| crystal | system | theory | remark | result |
|---|---|---|---|---|
| first transition state for breaking the Si-N bond between Si(NHSiH₃)F₂ and NHSiH₃ (SiN cluster model) by HF together with HCl in aqueous solution | 3 further explicit waters, etchant at 1 mol/L, its parts already together, associative path; at this point: Si-F forms and H transfer | B3LYP-D4/C-PCM | - | interatomic distance r(Si-N) for the bond to the departing group 1.794 angstrom; unsigned wavenumber of the imaginary mode 85 cm^-1; length of the forming Si–F bond 2.761 angstrom; angle between the forming bond and the leaving-group bond 69 deg |
| initial TS of water-driven Si–N bond breaking in SiF₃–NHSi(NH₂)₃ (silicon nitride cluster model) in aqueous solution | 3 further explicit waters, in pure water, associative path; at this point: Si-O forms | B3LYP-D4/C-PCM | the vibrations don't confirm a saddle | interatomic distance r(Si-N) for the bond to the departing group 1.660 angstrom; unsigned wavenumber of the imaginary mode 28 cm^-1; length of the forming Si–O bond 3.240 angstrom; angle between the forming bond and the leaving-group bond 65 deg |
| first transition state in the aqueous cleavage of the Si-N bond of Si(OSiH3)3-NHSiH3 (a cluster model of silicon oxynitride) by HO2⁻ (keeping its O-O bond) | 3 further explicit waters, etchant at 1 mol/L, associative path; at this point: Si-O forms | B3LYP-D4/C-PCM | - | interatomic distance r(Si-N) for the bond to the departing group 1.700 angstrom; unsigned wavenumber of the imaginary mode 79 cm^-1; length of the forming Si–O bond 2.421 angstrom; angle between the forming bond and the leaving-group bond 81 deg |
| fourth intermediate in the aqueous cleavage of the Si-N bond of SiF3-NHSiH3 (a cluster model of silicon nitride) by F⁻ | 6 further explicit waters, etchant at 1 mol/L, associative path; at this point: adduct | B3LYP-D4/C-PCM | - | interatomic distance r(Si-N) for the bond to the departing group 1.992 angstrom; new Si–O bond length 1.746 angstrom; angle of the new bond relative to the bond to the leaving group 89 deg |
| intermediate 2 for water attack cleaving the Si–N bond of SiF₃–N(CH₃)SiH₃, a cluster model of SiCN, in aqueous solution | 3 further explicit waters, in pure water, associative path; at this point: adduct | B3LYP-D4/C-PCM | - | interatomic distance r(Si-N) for the bond to the departing group 1.988 angstrom; new Si–O bond length 1.640 angstrom; angle of the new bond relative to the bond to the leaving group 86 deg |
| third transition structure along the aqueous pathway for NH₃-facilitated Si–N scission by water in silicon nitride modeled as a Si(NH₂)₂F-N(SiH₃)₂ cluster | 3 further explicit waters, etchant at 1 mol/L, associative path; at this point: H transfer | B3LYP-D4/C-PCM | - | interatomic distance r(Si-N) for the bond to the departing group 1.769 angstrom; unsigned wavenumber of the imaginary mode 1087 cm^-1 |
| second intermediate in the aqueous cleavage of the Si-N bond of Si(OH)F2-NHSiH3 (a cluster model of silicon nitride) by HF with H3PO4 | 3 further explicit waters, etchant at 1 mol/L, its parts already together, associative path; at this point: adduct | B3LYP-D4/C-PCM | - | interatomic distance r(Si-N) for the bond to the departing group 1.930 angstrom |
| the fifth transition state in the aqueous cleavage of the Si-N bond of Si(NH2)2(OH)-NHSiH3 (a cluster model of silicon nitride) by H3PO4 | 3 further explicit waters, etchant at 1 mol/L, associative path; at this point: Si-N breaks | B3LYP-D4/C-PCM | - | interatomic distance r(Si-N) for the bond to the departing group 3.080 angstrom; unsigned wavenumber of the imaginary mode 57 cm^-1 |